DFT results

With r2SCAN meta-GGA, we obtain for Cs<sub>4</sub>IrO<sub>5</sub> [#79] a computed direct gap E<sub>g</sub>^dir of 1.24 eV.
With HSE06 hybrid DFT, we obtain for SrHgBr<sub>4</sub> [#88] a computed direct gap E<sub>g</sub>^dir of 3.26 eV.